First-principles data

the gas-phase reaction ZnHI → ZnH + I | r²SCAN-D4//PBE0-D3(BJ) | bond dissociation enthalpy at 298 K: 328.1 kJ/mol
gas-phase reaction CoBr3 → CoBr2 + Br | r²SCAN-D4//PBE0-D3(BJ) | bond dissociation enthalpy at 298 K: 197.0 kJ/mol
gas-phase reaction SnBr3 → SnBr2 + Br | r²SCAN-D4//PBE0-D3(BJ) | bond dissociation enthalpy at 298 K: 159.5 kJ/mol
the gas-phase reaction Mo(EtCp)(CO)2(NO) → Mo(EtCp)(CO)(NO) + CO | r²SCAN-D4//PBE0-D3(BJ) (remark: this method missed its lab check) | bond dissociation enthalpy at 298 K: 236.3 kJ/mol
gas-phase reaction SiMe3(NHiPr) → SiMe3 + NHiPr | ωB97M-V//PBE0-D3(BJ) (remark: not checked against measurements) | bond dissociation enthalpy at 298 K: 436.0 kJ/mol | Gibbs energy of reaction at 298 K and 1 bar: 381 kJ/mol | Gibbs energy of reaction at 500 K and 1 bar: 341 kJ/mol | Gibbs energy of reaction at 700 K and 1 bar: 302 kJ/mol
gas-phase reaction SiH3I → SiH3 + I | PBE0-D3(BJ) | bond dissociation enthalpy at 298 K: 301.0 kJ/mol | reaction entropy at 298 K and 1 bar: 127 J/(mol K)
the gas-phase reaction AsMe3 → AsMe2 + Me | PBE0-D3(BJ) | bond dissociation enthalpy at 298 K: 266.8 kJ/mol | reaction entropy at 298 K and 1 bar: 168 J/(mol K)
gas-phase reaction GaCl2(acac) → GaCl(acac) + Cl, acac: acetylacetonato | r²SCAN-D4//PBE0-D3(BJ) (remark: not checked against measurements) | bond dissociation enthalpy at 298 K: 432.6 kJ/mol
the gas-phase reaction B(CF3)3 → B(CF3)2 + CF3 | r²SCAN-D4//PBE0-D3(BJ) (remark: not checked against measurements) | bond dissociation enthalpy at 298 K: 389.1 kJ/mol
gas-phase reaction TiF3Cl → TiF3 + Cl | ωB97M(2)//PBE0-D3(BJ) | bond dissociation enthalpy at 298 K: 392.9 kJ/mol
gas-phase reaction SiMe3(nPr) → SiMe3 + nPr | ωB97M(2)//PBE0-D3(BJ) | bond dissociation enthalpy at 298 K: 378.1 kJ/mol
the gas-phase reaction Rh(MeCp)(cod) → Rh(cod) + MeCp, cod: 1,5-cyclooctadiene | r²SCAN-D4//PBE0-D3(BJ) (remark: not checked against measurements) | bond dissociation enthalpy at 298 K: 374.5 kJ/mol
the gas-phase reaction CCl2 → CCl + Cl | ωB97M-V//PBE0-D3(BJ) | bond dissociation enthalpy at 298 K: 328.2 kJ/mol | Gibbs energy of reaction at 298 K and 1 bar: 291 kJ/mol | Gibbs energy of reaction at 500 K and 1 bar: 266 kJ/mol | Gibbs energy of reaction at 700 K and 1 bar: 240 kJ/mol
gas-phase reaction Ba(guan)2 → Ba(guan) + guan, guan: N,N'-diisopropyl-2-dimethylamidoguanidinato | PBE0-D3(BJ) (remark: not checked against measurements) | bond dissociation enthalpy at 298 K: 366.5 kJ/mol | reaction entropy at 298 K and 1 bar: 209 J/(mol K)
gas-phase reaction ReCp(CO)2(PF3) → ReCp(CO)2 + PF3 | CCSD(T)//PBE0-D3(BJ) (remark: not checked against measurements) | bond dissociation enthalpy at 298 K: 282.5 kJ/mol
gas-phase reaction Ge(tBu)4 → Ge(tBu)3 + tBu | r²SCAN-D4//PBE0-D3(BJ) | bond dissociation enthalpy at 298 K: 219.7 kJ/mol
gas-phase reaction Rh(C5Me5)(chd) → Rh(chd) + C5Me5, chd: 1,3-cyclohexadiene | CCSD(T)//PBE0-D3(BJ) (remark: not checked against measurements; a structure keeps a stray imaginary mode) | bond dissociation enthalpy at 298 K: 474.5 kJ/mol
gas-phase reaction Rh(hfac)3 → Rh(hfac)2 + hfac, hfac: hexafluoroacetylacetonato | PBE0-D3(BJ) (remark: not checked against measurements) | bond dissociation enthalpy at 298 K: 295.8 kJ/mol | reaction entropy at 298 K and 1 bar: 248 J/(mol K)
gas-phase reaction Co(MeCp)(chd) → Co(chd) + MeCp, chd: 1,3-cyclohexadiene | r²SCAN-D4//PBE0-D3(BJ) (remark: not checked against measurements; a ground state's spin is unsure) | bond dissociation enthalpy at 298 K: 435.2 kJ/mol
the gas-phase reaction InMe2(NiPr2) → InMe2 + NiPr2 | ωB97M(2)//PBE0-D3(BJ) (remark: not checked against measurements) | bond dissociation enthalpy at 298 K: 269.3 kJ/mol
gas-phase reaction SeH(OMe) → SeH + OMe | r²SCAN-D4//PBE0-D3(BJ) (remark: not checked against measurements) | bond dissociation enthalpy at 298 K: 194.2 kJ/mol
gas-phase reaction ZrMe(NMe2)3 → Zr(NMe2)3 + Me | ωB97M(2)//PBE0-D3(BJ) (remark: not checked against measurements) | bond dissociation enthalpy at 298 K: 310.4 kJ/mol
gas-phase reaction MnCp(CO)2(PEt3) → MnCp(CO)(PEt3) + CO | ωB97M-V//PBE0-D3(BJ) (remark: this method missed its lab check; the functionals disagree widely) | bond dissociation enthalpy at 298 K: 175.2 kJ/mol | Gibbs energy of reaction at 298 K and 1 bar: 116 kJ/mol | Gibbs energy of reaction at 500 K and 1 bar: 77 kJ/mol | Gibbs energy of reaction at 700 K and 1 bar: 38 kJ/mol
gas-phase reaction PtCp2 → PtCp + Cp | ωB97M-V//PBE0-D3(BJ) (remark: not checked against measurements) | bond dissociation enthalpy at 298 K: 336.5 kJ/mol | Gibbs energy of reaction at 298 K and 1 bar: 273 kJ/mol | Gibbs energy of reaction at 500 K and 1 bar: 229 kJ/mol | Gibbs energy of reaction at 700 K and 1 bar: 185 kJ/mol